Simulation summary

Cu6GeSi [P4/mmm] | DFT (r2SCAN) | lightness (L*): 89 | redness (a*): 1 | b* value: 25 | chroma C*: 25